First-principles data

r²SCAN+rVV10 gives initially bare Al(110), after adsorbing 4.4 I per nm² (0.90 nm² cell) (remark: from a provisional projection) a mean ICOHP of the intact back bonds to Al before the modification (surface Al bonded to 1 I of the added atoms) of -2.21 eV and a mean ICOHP of the intact back bonds to Al after the modification (surface Al bonded to 1 I of the added atoms) of -2.09 eV. r²SCAN+rVV10 predicts that an otherwise bare amorphous Al2O3 slab carrying 9.9 adsorbed HF per nm² (surface unit cell of 1.11 nm²) (remark: a rebuilt layer, which a real surface needn't reach; from a provisional projection; one patch of a glass that a learned potential made; the slab may be too thin) has a mean ICOHP of the intact back bonds to Al before the modification (surface O bonded to 1 H of the added atoms) of -6.83 eV and a mean ICOHP of the intact back bonds to Al after the modification (surface O bonded to 1 H of the added atoms) of -5.42 eV.